DFT results

Calculations on the C-Si pair (C_O–Si_Hf) in HfO2 (hafnium oxide) (Pca21) with HSE06 yield a net spin moment (charge +4) of 0 μB, a net spin moment (charge +2) of 0 μB, a net spin moment (charge +1) of 1 μB and a net spin moment (charge -2) of 0 μB.